Task: estimate the LDA result for a CaTiO3-based perovskite alloy with 4 Na on the Ca sublattice and 4 Nb on the Ti sublattice per 8 formula units (one quasi-random cell, stress-free) (remark: not checked against measurements; the perovskite cell's tilts and polarity may come from its cation order).
Answer: total energy relative to the perovskite end members (0.5 CaTiO3 + 0.5 NaNbO3) 44.7 meV per formula unit